With RPBE, we obtain for a dangling bond of Ge3≡Ge• type near the Ge(001)/GeO2 interface (1.5 Å into the Ge from interface 2, total charge 0, reaction: Ge• + HCl → Ge-Cl + H) (remark: one path at one site in one model; an end point may not be fully relaxed; not checked against measurements) an asymptotic reaction energy (separated reactants to separated products) of 2.50 eV.